Simulation summary

At the PBEsol level, CaFeH3 [Pm-3m] shows a maximum local spin moment of 0.922 Bohr magnetons, a polycrystalline shear modulus in the Voigt-Reuss-Hill approximation of 73.24 GPa, an E_VRH of 177.2 GPa, a C11 of 221.6 GPa, a C12 of 41.92 GPa and a C44 of 63.86 GPa. At the HSE06@PBE level, Cd2SeTe [P3m1] shows a calculated smallest direct gap of 0.813 eV.